Calculated properties

| compound | case | functional | remark | trap energy ET − EV for the -1/-2 transition, with respect to the Si₀.₇₅Ge₀.₂₅ valence band [eV] |
|---|---|---|---|---|
| V_Si near the SiO₂/Si₀.₇₅Ge₀.₂₅(001) interface (Si₀.₇₅Ge₀.₂₅ pseudomorphic to Si) | 0.9 Å deep in Si₀.₇₅Ge₀.₂₅ from interface 1, site coordinated by 2 O and 2 Si | r2SCAN | one site in one model; one charge is only metastable; the defect moves or rebonds away from this site; includes a wider rearrangement of the stack; its rebonding leaves an atom further out short of a bond; the same calculation in HSE06 missed its lab check | 0.84 |